Compound	Symmetry	Theory	Rms displacement at 298 K (S, a) [Å]	Rms displacement at 298 K (S, b) [Å]	Rms displacement at 298 K (S, c) [Å]
Cu$_2$ZnSiTe$_3$S	Cm	r²SCAN	0.094	0.099	0.090